Calculations on the (100) Hf2ZrTa2Fe2Os5Ir3Al5 surface (space group C2, #5) (treated as non-magnetic) with r2SCAN (remark: may be polar) yield a specific surface energy of 3.07 J m-2.
Calculations on the (21-30) PtIn surface (space group P63/mmc, #194) with r2SCAN yield a specific surface energy of 1.11 J m-2.
With r2SCAN, we obtain for the (110) CaCu2Sn surface (space group Fm-3m, #225) a specific surface energy of 0.78 J m-2.
With r2SCAN, we obtain for the (101) surface of MoZn4In7Sn4P15Cl (space group P1) (remark: may be polar) a specific surface energy of 0.67 J m-2.
With r2SCAN, we obtain for the (112) Ag2PbMgS4 surface (space group I-4, #82) a specific surface energy of 0.40 J m-2.
With r2SCAN, we obtain for the (20-25) surface of Zr2W3Os (space group R-3m) a specific surface energy of 3.10 J m-2.
Calculations on the (11-22) surface of BaBi2O6 (space group P-31m) with r2SCAN yield a specific surface energy of 0.78 J m-2.
With r2SCAN, we obtain for the (010) Si5O4N4 surface (space group Pmn21, #31) a specific surface energy of 2.33 J m-2.